First-principles data

ordered LiTaTe0.5Se1.5 [P3m1, no. 156], temperature: 300 | Boltzmann equation in r2SCAN | orientation-averaged phonon thermal conductivity at room temperature from r²SCAN Boltzmann transport calculations: 5.95 W/mK | r2SCAN phonon thermal conductivity κ_ph in the direction of poorest heat conduction at room temperature: 1.31 W/mK | lattice thermal conductivity anisotropy κ_max/κ_min at room temperature (r2SCAN): 6.3 | mode-averaged phonon linewidth normalized by frequency at room temperature with the r2SCAN meta-GGA: 2.5 % | relative coherence contribution to the lattice thermal conductivity at room temperature (BTE, r2SCAN): 1.29 %
As2Pd3Se4 [C2/c, no. 15], temperature: 300 | Boltzmann equation in r2SCAN+rVV10 | orientation-averaged phonon thermal conductivity at room temperature from r²SCAN Boltzmann transport calculations: 8.69 W/mK | worst-direction phonon thermal conductivity k_ph at room temperature (Boltzmann transport, r2SCAN): 1.12 W/mK | max/min LTC anisotropy at room temperature (DFT-r2SCAN + BTE): 12.35 | average frequency-normalised phonon linewidth at room temperature (Boltzmann transport, r2SCAN): 0.67 % | relative coherence contribution to the lattice thermal conductivity at room temperature (BTE, r2SCAN): 1.71 %
Cs2Ge2Te5 [C2/c, no. 15], temperature: 300 | Boltzmann equation in r2SCAN+rVV10 | orientation-averaged phonon thermal conductivity at room temperature from r²SCAN Boltzmann transport calculations: 0.16 W/mK | worst-direction phonon thermal conductivity k_ph at room temperature (Boltzmann transport, r2SCAN): 0.14 W/mK | max/min LTC anisotropy at room temperature (DFT-r2SCAN + BTE): 1.46 | mean fractional phonon linewidth ⟨Γ/ω⟩ at room temperature from vdW-corrected r²SCAN: 7.1 % | wave-like tunneling fraction of the lattice thermal conductivity at room temperature from r2SCAN with van der Waals corrections: 67 %
LiBeTaO4 [Pnma], temperature: 300 | Boltzmann equation in r2SCAN | orientation-averaged phonon thermal conductivity at room temperature from r²SCAN Boltzmann transport calculations: 6.49 W/mK | r2SCAN phonon thermal conductivity κ_ph in the direction of poorest heat conduction at room temperature: 4.00 W/mK | max/min LTC anisotropy at room temperature (DFT-r2SCAN + BTE): 2.18 | average frequency-normalised phonon linewidth at room temperature (Boltzmann transport, r2SCAN): 2.54 % | relative coherence contribution to the lattice thermal conductivity at room temperature (BTE, r2SCAN): 7.99 %
CeSiO4 [I41/amd], temperature: 300 | Boltzmann equation in r2SCAN | orientation-averaged phonon thermal conductivity at room temperature from r²SCAN Boltzmann transport calculations: 11.20 W/mK | r2SCAN phonon thermal conductivity κ_ph in the direction of poorest heat conduction at room temperature: 10.3 W/mK | max/min LTC anisotropy at room temperature (DFT-r2SCAN + BTE): 1.26 | average frequency-normalised phonon linewidth at room temperature (Boltzmann transport, r2SCAN): 1.17 % | relative coherence contribution to the lattice thermal conductivity at room temperature (BTE, r2SCAN): 3.01 %
Ga3HLiN3 [P3m1, no. 156], temperature: 300 | Boltzmann equation in r2SCAN | orientation-averaged phonon thermal conductivity at room temperature from r²SCAN Boltzmann transport calculations: 19.68 W/mK | r2SCAN phonon thermal conductivity κ_ph in the direction of poorest heat conduction at room temperature: 4.29 W/mK | lattice thermal conductivity anisotropy κ_max/κ_min at room temperature (r2SCAN): 6.4 | mode-averaged phonon linewidth normalized by frequency at room temperature with the r2SCAN meta-GGA: 1.3 % | relative coherence contribution to the lattice thermal conductivity at room temperature (BTE, r2SCAN): 0.74 %
cesium rubidium indium arsenide CsRb2InAs2 [Ibam, no. 72], temperature: 300 | Boltzmann equation in r2SCAN+rVV10 | orientation-averaged phonon thermal conductivity at room temperature from r²SCAN Boltzmann transport calculations: 0.49 W/mK | worst-direction phonon thermal conductivity k_ph at room temperature (Boltzmann transport, r2SCAN): 0.37 W/mK | max/min LTC anisotropy at room temperature (DFT-r2SCAN + BTE): 1.73 | mean fractional phonon linewidth ⟨Γ/ω⟩ at room temperature from vdW-corrected r²SCAN: 5.1 % | wave-like tunneling fraction of the lattice thermal conductivity at room temperature from r2SCAN with van der Waals corrections: 23 %
kesterite Ag2GeSe4Zn, temperature: 300 | Boltzmann equation in r2SCAN | orientation-averaged phonon thermal conductivity at room temperature from r²SCAN Boltzmann transport calculations: 0.56 W/mK | worst-direction phonon thermal conductivity k_ph at room temperature (Boltzmann transport, r2SCAN): 0.49 W/mK | max/min LTC anisotropy at room temperature (DFT-r2SCAN + BTE): 1.22 | average frequency-normalised phonon linewidth at room temperature (Boltzmann transport, r2SCAN): 5.91 % | relative coherence contribution to the lattice thermal conductivity at room temperature (BTE, r2SCAN): 23.62 %
indium tungsten nitride In2WN4 [Fd-3m, no. 227], temperature: 300, grain: 20 | Boltzmann equation in r2SCAN+rVV10 | orientation-averaged phonon thermal conductivity at room temperature from r²SCAN Boltzmann transport calculations: 22.08 W/mK | worst-direction phonon thermal conductivity k_ph at room temperature (Boltzmann transport, r2SCAN): 22.08 W/mK | max/min LTC anisotropy at room temperature (DFT-r2SCAN + BTE): 1.00 | average frequency-normalised phonon linewidth at room temperature (Boltzmann transport, r2SCAN): 1.36 % | relative coherence contribution to the lattice thermal conductivity at room temperature (BTE, r2SCAN): 1.95 % | average lattice thermal conductivity at room temperature for a grain size of 20 nm (r2SCAN+rVV10): 4.8 W/mK
zinc antimonide ZnSb2 [P4_12_12, no. 92], temperature: 300 | Boltzmann equation in r2SCAN | orientation-averaged phonon thermal conductivity at room temperature from r²SCAN Boltzmann transport calculations: 6.41 W/mK | worst-direction phonon thermal conductivity k_ph at room temperature (Boltzmann transport, r2SCAN): 5.09 W/mK | max/min LTC anisotropy at room temperature (DFT-r2SCAN + BTE): 1.39 | average frequency-normalised phonon linewidth at room temperature (Boltzmann transport, r2SCAN): 0.78 % | relative coherence contribution to the lattice thermal conductivity at room temperature (BTE, r2SCAN): 1.53 %
half-Heusler GeNiZr, temperature: 300, grain: 20 | Boltzmann equation in r2SCAN+rVV10 | orientation-averaged phonon thermal conductivity at room temperature from r²SCAN Boltzmann transport calculations: 21.38 W/mK | worst-direction phonon thermal conductivity k_ph at room temperature (Boltzmann transport, r2SCAN): 21.38 W/mK | max/min LTC anisotropy at room temperature (DFT-r2SCAN + BTE): 1.00 | average frequency-normalised phonon linewidth at room temperature (Boltzmann transport, r2SCAN): 0.44 % | relative coherence contribution to the lattice thermal conductivity at room temperature (BTE, r2SCAN): 0.37 % | average lattice thermal conductivity at room temperature for a grain size of 20 nm (r2SCAN+rVV10): 7.1 W/mK
lanthanum copper oxide LaCuO2 [P6_3/mmc, no. 194], temperature: 300, grain: 1000 | Boltzmann equation in r2SCAN | orientation-averaged phonon thermal conductivity at room temperature from r²SCAN Boltzmann transport calculations: 13.46 W/mK | worst-direction phonon thermal conductivity k_ph at room temperature (Boltzmann transport, r2SCAN): 12.30 W/mK | max/min LTC anisotropy at room temperature (DFT-r2SCAN + BTE): 1.28 | average frequency-normalised phonon linewidth at room temperature (Boltzmann transport, r2SCAN): 2.52 % | relative coherence contribution to the lattice thermal conductivity at room temperature (BTE, r2SCAN): 0.98 % | orientationally averaged lattice thermal conductivity κ_lat for 1000 nm grains at room temperature from the Boltzmann transport equation with r2SCAN: 10.78 W/mK
calcium zinc tin phosphide CaZnSnP2 [P6_3mc, no. 186], temperature: 300 | Boltzmann equation in r2SCAN+rVV10 | orientation-averaged phonon thermal conductivity at room temperature from r²SCAN Boltzmann transport calculations: 6.24 W/mK | lattice thermal conductivity along the least conductive direction at room temperature (dispersion-corrected r2SCAN): 3.73 W/mK | lattice thermal conductivity anisotropy κ_max/κ_min at room temperature (dispersion-corrected r2SCAN): 2 | mean fractional phonon linewidth ⟨Γ/ω⟩ at room temperature from vdW-corrected r²SCAN: 1.5 % | relative coherence contribution to the lattice thermal conductivity at room temperature (BTE, r2SCAN): 1.27 %
lithium calcium oxide Li2CaO2 [P-3m1, no. 164], temperature: 300, grain: 20 | Boltzmann equation in r2SCAN | orientation-averaged phonon thermal conductivity at room temperature from r²SCAN Boltzmann transport calculations: 9.26 W/mK | worst-direction phonon thermal conductivity k_ph at room temperature (Boltzmann transport, r2SCAN): 8.34 W/mK | max/min LTC anisotropy at room temperature (DFT-r2SCAN + BTE): 1.17 | average frequency-normalised phonon linewidth at room temperature (Boltzmann transport, r2SCAN): 2.64 % | relative coherence contribution to the lattice thermal conductivity at room temperature (BTE, r2SCAN): 3.68 % | direction-averaged κ_L (r2SCAN, 300 K, 20 nm grains): 4.6 W/mK
yttrium copper zinc arsenide YCuZnAs2 [P3m1, no. 156], temperature: 300 | Boltzmann equation in r2SCAN | orientation-averaged phonon thermal conductivity at room temperature from r²SCAN Boltzmann transport calculations: 3.30 W/mK | worst-direction phonon thermal conductivity k_ph at room temperature (Boltzmann transport, r2SCAN): 1.55 W/mK | max/min LTC anisotropy at room temperature (DFT-r2SCAN + BTE): 2.70 | average frequency-normalised phonon linewidth at room temperature (Boltzmann transport, r2SCAN): 3.75 % | relative coherence contribution to the lattice thermal conductivity at room temperature (BTE, r2SCAN): 4.73 %
Be2La2O7Si [P-42_1m, no. 113], temperature: 300 | Boltzmann equation in r2SCAN | orientation-averaged phonon thermal conductivity at room temperature from r²SCAN Boltzmann transport calculations: 7.48 W/mK | r2SCAN phonon thermal conductivity κ_ph in the direction of poorest heat conduction at room temperature: 7.20 W/mK | max/min LTC anisotropy at room temperature (DFT-r2SCAN + BTE): 1.11 | average frequency-normalised phonon linewidth at room temperature (Boltzmann transport, r2SCAN): 1.98 % | relative coherence contribution to the lattice thermal conductivity at room temperature (BTE, r2SCAN): 7.37 %